Task: estimate the PBEsol result for a 5-atom Fe cluster on bare GaN(10-10) (lowest form found, unreacted with the surface) (remark: the same calculation in r2SCAN+rVV10 missed its lab check).
Answer: E_f/atom, referenced to the bulk metal 1.52 eV, binding energy per atom relative to free atoms (positive = bound) 4.13 eV and reaction energy for dissociation into adsorbed fragments of 3 and 2 atoms 1.54 eV